Simulation summary

## Si, Al-Cr pair (Al_Si–Cr_i), charge 0, spin 5/2, about C3v symmetry, nucleus: Si with 4 Si at 2.35 to 2.36 Å, 4.5 Å from the atom with the most spin, mean of 6 alike
PBEsol on HSE06 geometries results
remark: the isotropic part lacks core polarization
isotropic ²⁹Si hyperfine parameter A_iso: -3.83 MHz
axial spin-dipolar term b of the ²⁹Si A-tensor (A∥ = a_iso + 2b): -0.17 MHz